Computed values

## BCNa (P-6m2), Ga-for-B substitution (Ga_B), 1-in-12 replacement
r2SCAN+D3(BJ) results
substitutional energy: 2.72 eV